DFT results

crystal & space group & functional & volume per atom [A^3/atom] \\
\hline
Hf$_{2}$IrPd intermetallic & I4/mmm & DFT-HSE06 & 17.8 \\